When Cs₄STe (R3̄m) is calculated with PBEsol (remark: doubtful: it relaxed to a cell whose proportions differ from the given one's by over 8%), the V/N is 50 A^3/atom.

We ran PBEsol on intermetallic MgPd₄Sn₂ (R3̄m) and found that its V/N is 18 A^3/atom.

We ran r²SCAN on Sc substituting for Pt in Pt2Al3 (P-3m1) (1 in 18) and found that its DOS near E_F (about ±0.4 eV) is 0.214 states/eV per atom.

When substitutional Se on the Br site in Rb₃ScBr₆ (rubidium scandium bromide) (R3̄) (substituted fraction x = 1/18) is calculated with LDA, the total spin moment per cell is 1 Bohr magnetons and the maximum spin magnetic moment on a single atom is 0.717 Bohr magnetons.